formula	symmetry	case	method	remark	result
2H graphite (C)	-	+1% biaxial strain in the (0001) plane	vdW-DF	doubtful	lowest optical-branch frequency at the BZ center (negative for an imaginary mode) -43.05 cm-1
BiMnO$_2$S	P4mm, #99	-	PBE	-	cell volume per atom 16.4 Å3/atom